compound, space group, theory, result
Pt₃Ru₃MoTa, P6̄m2, OFR2, heat of formation -0.35 eV/atom
La2Al3Si, Pmm2, PBEsol, lowest Γ-point phonon frequency excluding acoustic modes (imaginary reported as negative) 105.4 cm⁻¹; dimensionless electron–phonon coupling λ_el-ph 0.341; electron mean free path at 300 K 6.173 nm
PbTl₂HgCl₄, C2/m, r2SCAN+SOC, theoretical VBM–CBM gap 1.99 eV
Al₅NbTi₂, Pmm2, MACE-MPA-0 (machine-learned potential), polycrystalline shear modulus in the Voigt-Reuss-Hill approximation 73.65 GPa; E_Hill 187.1 GPa; Poisson's ratio from the Hill-averaged bulk and shear moduli 0.270; longitudinal wave speed c_L in a polycrystal 7.483 km/s; polycrystalline transverse sound velocity 4.198 km/s; Debye temperature (elastic) 551.2 K